Mo(PhEt)2 adsorbed on Mo(110) precovered with 0.6 PhEt per nm² (1.75 nm² cell, PhEt: ethylbenzene) was studied in rev-vdW-DF2, where its adsorbate net charge from Bader charge analysis equals -0.73 e, its adsorption-induced work function change equals -0.65 eV and its largest harmonic frequency of the adsorbed species equals 3091 1/cm.

Within rev-vdW-DF2, CH3NH adsorbed on Al-terminated Al3Ti(110) is found to have an adsorbate net charge from Bader charge analysis of -0.91 e, a work function change upon adsorption at one adsorbate per 1.4 nm² of -0.36 eV and a largest harmonic frequency of the adsorbed species of 3318 1/cm.

C$_2$H$_6$ adsorbed on the β-Si$_3$N$_4$(0001) surface bearing 6.0 F and 6.0 NH groups per nm² (non-dissociative adsorption, θ = 0.67 nm⁻²) was studied in r2SCAN+rVV10, where its Q$_{Bader}$(adsorbate), net equals 0.02 e and its adsorption-induced change in vacuum level, ΔE$_{vac}$ equals -0.08 eV.

Zr(NMe2)4 adsorbed on Ru(0001), with a quarter layer of O in hcp hollows (2×2) (non-dissociative adsorption, θ = 0.99 nm⁻²) was studied in r2SCAN+rVV10, where its Q$_{Bader}$(adsorbate), net equals 0.31 e and its work function change upon adsorption equals -1.44 eV.

Hf(NMe2)4 adsorbed on Si0.5Ge0.5(100)-(2×1), with one Cl on each dimer atom (non-dissociative adsorption, θ = 0.82 nm⁻²) was studied in r2SCAN+rVV10 (remark: one random arrangement of the alloy; at best metastable, as a reacted form is lower in r2SCAN+rVV10), where its Q$_{Bader}$(adsorbate), net equals 0.04 e and its adsorption-induced change in vacuum level, ΔE$_{vac}$ equals -1.18 eV.

SiH$_2$Br$_2$ adsorbed on hydroxylated α-Al$_2$O$_3$(0001) with 15.3 × 10¹⁴ bridging OH per cm² (non-dissociative adsorption, θ = 0.73 nm⁻²) was studied in r2SCAN+rVV10, where its Q$_{Bader}$(adsorbate), net equals 0.05 e and its adsorption-induced change in vacuum level, ΔE$_{vac}$ equals 1.34 eV.

the CHNH adsorbate on Rh(111) was studied in rev-vdW-DF2, where its adsorbate net charge from Bader charge analysis equals -0.30 e, its work function change upon adsorption at one adsorbate per 1.01 nm² equals -0.67 eV and its largest harmonic frequency of the adsorbed species equals 3359 1/cm.

OH/Pd(111), clean surface (non-dissociative adsorption, θ = 0.95 nm⁻²) was studied in r2SCAN+rVV10, where its Q$_{Bader}$(adsorbate), net equals -0.48 e, its work function change upon adsorption equals -0.38 eV and its absolute value of the Hirshfeld magnetic moment on the adsorbate equals 0.00 μ_B.